- c-boron nitride, Si_i, q = +2: DFT-PBEsol (remark: from a small supercell, whose images affect the defect strongly) radial distance R of the 3 nearest N atoms from Si 1.69 angstrom, k_stretch(Si–N) for the 3 nearest N atoms 23.7 eV/Å², Si–N distance (4th nearest N atom) 1.72 angstrom, k_stretch(Si–N) for the 4th nearest N 20.3 eV/Å²